PBEsol on HSE06 geometries run on GaAs (gallium arsenide), V_As-V_Ga associate, charge +1, spin 1/2, about Cs symmetry, nucleus: As with 3 Ga at 2.45 Å, with the most spin (remark: sensitive to the k-mesh; rough, as it's sensitive to the k-mesh) finished: ⁷⁵As nuclear quadrupole coupling constant = 34.8 MHz
DD-PBE0 on HSE06 geometries run on α-quartz silica, As_Si-Mg_Si associate, charge 0, spin 1/2, about C1 symmetry, nucleus: As with 4 O at 1.62 to 1.70 Å, part of the defect, 4.19 Å from the atom with the most spin (remark: HSE06, which gave the structure, may spread the hole too far) finished: ⁷⁵As nuclear quadrupole coupling constant = -99.1 MHz, atomic spin population (Voronoi partitioning) = 0.000 electrons